Simulation summary

Co3NiCu6 (C2) | DFT-PBEsol | D(E) averaged from about 0.4 eV below to about 0.4 eV above E<sub>F</sub> 0.755 states/eV per atom | spin polarization P close to the Fermi level -51.27 % | maximum zone-centre phonon frequency ω<sub>max</sub> of the modelled cell 287.9 cm^-1 | max. atomic spin moment m<sub>s</sub> 1.555 μB | Co<sub>2</sub>Cu<sub>3</sub>–Ni<sub>2</sub>Cu<sub>3</sub> mixing energy (Immm endmembers as reference) 1.945 meV atom⁻¹
InGaAl3P5 (P1), neutral aluminum vacancy (VAl) (site 2 of 3), supercell size: 40 atoms | HISS | calculated largest E<sub>g</sub> near the Fermi energy 1.035 eV | total spin moment per cell 3 μB | max. atomic spin moment m<sub>s</sub> 0.428 μB
GeC (P2/m, monoclinic), neutral vacancy on the C sublattice (site 2 of 2), 32-atom supercell, Ge-rich conditions | DFT (LDA) (remark: doubtful: it includes the strain energy of another functional's geometry) | ΔE<sub>f</sub> 3.54 eV
titanium niobium germanide Ti<sub>2</sub>NbGe<sub>6</sub> (C222, orthorhombic), (001)-oriented surface, film thickness 13.5 Å | HSEsol (remark: doubtful: it includes the strain energy of another functional's geometry) | surface energy γ 2.01 J m⁻²
copper silicide Cu<sub>3</sub>Si (Pmmn, orthorhombic), Ag substitutional on Cu (site 1 of 2), substitution level 1/24 | optB86b-vdW (remark: doubtful: it includes the strain energy of another functional's geometry) | substitutional energy 0.67 eV
SnBa<sub>4</sub>Te<sub>3</sub>S<sub>12</sub> (Pm, monoclinic) | DFT-r2SCAN | onset of the high-absorption region (α ≥ 10/μm) 2.198 eV | reflectance at 589 nm 31.13 % | RI at 589 nm 3.495 | imaginary part of the refractive index at 589 nm 0.307 | RI at 193 nm 1.961 | imaginary part of the refractive index at 193 nm 1.714
Y-Pd-Al compound YPd<sub>3</sub>Al<sub>2</sub> (P6<sub>3</sub>/mmc, hexagonal), Zn substitutional on Pd (4-fold site), substitution level 1/24 | SevenNet-l3i5 (machine-learned potential) | substitutional energy 1.25 eV
cobalt palladium arsenide CoPd<sub>5</sub>As (P4/mmm, tetragonal), neutral Pd on the As site, 28-atom supercell, elemental reference states | DFT-PBEsol | ΔE<sub>f</sub> 2.91 eV
Pb<sub>2</sub>OClI (C2/m, monoclinic), S substitutional on O, substitution level 1/6 | DFT (LDA) (remark: doubtful: it includes the strain energy of another functional's geometry) | substitutional energy 1.88 eV
Sr-Au-Zn-Al compound Sr<sub>2</sub>Au<sub>3</sub>Zn<sub>4</sub>Al (C222, orthorhombic), Ga substitutional on Zn (site 2 of 3), substitution level 1/12 | r2SCAN+SOC | D(E) averaged from about 0.4 eV below to about 0.4 eV above E<sub>F</sub> 0.417 states/eV per atom
Mo3MnRu2 (P4/mmm) | DFT-HSE06 | magnetic moment per atom 0.62 Bohr magnetons per atom
MgMoF6 (C2/m), sheet, 1 layer | r2SCAN+D3(BJ) | max. atomic spin moment m<sub>s</sub> 1.264 μB
Ti-Ta-Al compound TiTaAl, (10-10)-oriented film, around 8 angstroms thick, outermost aluminum swapped out for indium | DFT-r2SCAN | D(E) averaged from about 0.2 eV below to about 0.2 eV above E<sub>F</sub> 0.776 states/eV per atom
Al<sub>7</sub>InP<sub>2</sub>As<sub>6</sub> (Pm, monoclinic), Pb substitutional on Al (site 6 of 7), substitution level 1/14 | r2SCAN+rVV10 | substitutional energy 2.31 eV
MgSc6SnN8 (P-42m), Si substituting for N (next to 1 Mg and 3 Sc), 1 in 16 | DFT-r2SCAN | substitutional energy 5.88 eV
Ti-Ru-Cu compound Ti<sub>6</sub>RuCu<sub>5</sub> (Cmm2, orthorhombic) | DFT-PBEsol (remark: without LO-TO splitting) | highest Γ-point phonon frequency 303 cm^-1
pyrite-type SiN<sub>2</sub>, vanadium substitutional on Si, substitution level 1/16 | DFT-HSE06 (remark: doubtful) | calculated largest E<sub>g</sub> near the Fermi energy 2.285 eV
Ba4CoTaO8 (Cmmm, #65) | PBEsol+DMFT | maximum PM-phase persistent d-shell moment 3.693 μB | maximum equal-time d-shell moment 3.729 μB
Al<sub>2</sub>Ag<sub>2</sub>S<sub>3</sub>Te (C2, monoclinic), Se substitutional on S (site 2 of 2), Se doping level: 16.7% | DFT-HSE06 | lattice parameter along the a axis 12.16 Å | unit-cell parameter b 5.876 Å | c 6.043 Å | mean dopant-site bond length (CN = 4) 2.553 Å | per-atom volume change ΔV/V<sub>0</sub> 1.827 %
Ba2TbSbO6 (Fm-3m), (110) surface, 6.0 Å film | DFT-PBEsol | ⟨d<sub>NN</sub>⟩ 2.114 Å | slab thickness between the outermost nuclei 5.032 Å | shortest nearest-neighbor distance 1.909 Å
ZrNiGe (Pnma), (010) surface, 3.9 Å film | PET-OMat-S (machine-learned potential) | surface energy γ 1.77 J m⁻²
hafnium zirconium nitride Hf<sub>5</sub>ZrN<sub>6</sub> (Cm, monoclinic), neutral C interstitial defect, supercell size: 36 atoms | DFT-r2SCAN | largest displacement magnitude among host-lattice atoms 0.739 Å
HfTa4Nb2C7 (C2/m), neutral C vacancy (next to 2 Nb and 4 Ta), 28-atom cell | DFT-r2SCAN | average nearest-neighbor outward relaxation at the defect site 0.078 Å | largest displacement magnitude among host-lattice atoms 0.132 Å
PdBa<sub>2</sub>O<sub>2</sub>F<sub>2</sub> (I4/mmm, tetragonal) | MS-B86bl | D(E) averaged from about 0.4 eV below to about 0.4 eV above E<sub>F</sub> 0.407 states/eV per atom